Simulation summary

- Pb<sub>3</sub>Si<sub>3</sub>N<sub>8</sub> [P-6]: DFT (PBEsol) crystal density 7.072 g/cm³, mean NN distance 1.853 angstrom, lattice constant a 8.339 angstrom, cell length c 3.189 angstrom, mean distance between the lead site and the 4 closest atoms 2.139 angstrom
- α-Zr<sub>2</sub>N<sub>2</sub>S, +2.4% (11-20) biaxial strain: HSE06@PBE theoretical lowest direct bandgap 2.864 eV
- zinc-blende InP [F-43m], -0.5% biaxial strain in the (001) plane: GW (G0W0 from PBE) theoretical band gap 1.04 eV; vs lab value: unstrained InP (zincblende, F-43m): band gap = 1.34 eV (300 K, direct)
- IrIn<sub>2</sub> [Fddd], -1.6% (010) biaxial strain: DFT (PBE) atomic volume 20.2 Å³/atom